Calculated properties

We ran RPBE on r²SCAN geometries on a lanthanum substitutional on silicon (LaSi) in niobium disilicide in #180 (remark: not checked against measurements) and found that its solution energy of La relative to bulk La and bulk Si is 4.29 eV.
When an extra Rh atom in amorphous GeO2 (charge 0, mean over cells' lowest sites) is calculated with PBEsol on r²SCAN geometries (remark: not checked against measurements; a learned potential made the glass), the solution energy relative to bulk Rh is 2.55 eV and the dissolution energy with respect to a free Rh atom is -4.12 eV.
When an extra Ru atom in amorphous TeO2 (charge +3, Fermi level at mid-gap, mean over cells' lowest sites) is calculated with r²SCAN (remark: not checked against measurements; a learned potential made the glass), the solution energy relative to bulk Ru is 1.56 eV and the dissolution energy with respect to a free Ru atom is -4.71 eV.
We ran PBEsol on r²SCAN geometries on a nickel substitutional on silicon (NiSi) in ruthenium monosilicide in #221 (element-rich limits at μi = μi(pure element) or where a vacancy formation energy reaches zero, other compounds neglected) (remark: not checked against measurements; may not be converged with the cell's size) and found that its solution energy of Ni under Ru-rich conditions, relative to bulk Ni is 0.19 eV and its solution energy of Ni under Si-rich conditions, relative to bulk Ni is 1.11 eV.
When K_i in amorphous ZnSnO3 (+1 charge state, Fermi level at the middle of the gap, averaged over supercells using the most stable site in each) is calculated with r²SCAN+rVV10 on r²SCAN geometries (remark: not checked against measurements; a learned potential made the glass), the solution energy relative to bulk K is -2.38 eV and the dissolution energy with respect to a free K atom is -3.30 eV.
We ran PBEsol on r²SCAN geometries on a beryllium substitutional on nitrogen (BeN) in titanium mononitride in #225 (element-rich limits at μi = μi(pure element) or where a vacancy formation energy reaches zero, other compounds neglected) (remark: not checked against measurements) and found that its solution energy of Be under Ti-rich conditions, relative to bulk Be is 2.35 eV and its solution energy of Be under N-rich conditions, relative to bulk Be is 4.89 eV.
We ran HSE06 on r²SCAN geometries on an extra iridium atom in a low-density model of amorphous SiO2 (+1 charge state, Fermi level at the middle of the gap, averaged over supercells using the most stable site in each) (remark: not checked against measurements; the glass is a bond-switching model) and found that its dissolution energy with respect to a free Ir atom is -1.14 eV.
We ran RPBE on r²SCAN geometries on Be on Ta's site in TaN in P-6m2 (rich limits set by the pure elements or spontaneous vacancies, ignoring other compounds) (remark: not checked against measurements) and found that its solution energy of Be under Ta-rich conditions, relative to bulk Be is 3.13 eV and its solution energy of Be under N-rich conditions, relative to bulk Be is 1.24 eV.
When Zn_i in amorphous SnO2 (+2 charge state, Fermi level at the middle of the gap, averaged over supercells using the most stable site in each) is calculated with DD-PBE0 on r²SCAN geometries (remark: not checked against measurements; a learned potential made the glass), the dissolution energy with respect to a free Zn atom is -5.53 eV.
When one F atom captured by the Nb monovacancy in niobium(IV) carbide in #225 (F at Nb vacancy, 5 Nb and 7 C neighbours, host C displaced off lattice sites, vacancy formation included, F from HF releasing H2, elemental Nb reference) is calculated with RPBE on rescaled r²SCAN geometries (remark: not checked against measurements; the defect's cell may have distorted, which slightly raises its energy), the heat of solution without zero-point correction is 5.23 eV and the impurity solution energy after r2SCAN zero-point correction is 5.17 eV.
When a molybdenum substitutional on titanium (MoTi) in titanium monosilicide in #62 (element-rich limits at μi = μi(pure element) or where a vacancy formation energy reaches zero, other compounds neglected) is calculated with optB86b-vdW on r²SCAN geometries (remark: not checked against measurements), the solution energy of Mo under Ti-rich conditions, relative to bulk Mo is 1.06 eV and the solution energy of Mo under Si-rich conditions, relative to bulk Mo is -0.49 eV.
When Ag on N's site in TiTaN2 in I41/amd (an ordered alloy) is calculated with PBEsol on r²SCAN geometries (remark: not checked against measurements), the heat of solution of silver (references: bulk Ag, N2) is 8.28 eV.